Simulation summary

We ran HISS on substitutional cadmium on the gallium site adjacent to a gallium vacancy in wurtzite GaN (overall spin moment 2 μB when the defect charge is +2, 1 μB when it is +1) (remark: the same atoms are lower as another defect; such barriers missed their lab check, and real ones can be far lower) and found that its Marcus activation energy for electron capture by the defect in charge state +2 is 1.74 eV, its hole capture barrier Eb (classical, CCD, initial charge state q = +1) is 0.02 eV and its Marcus barrier for hole capture in charge state +1 is 0.02 eV.